DFT results

Li3Ag2Cu (space group Amm2, orthorhombic) by MACE-MPA-0 (machine-learned potential) -> volume per atom 15.8 Å³/atom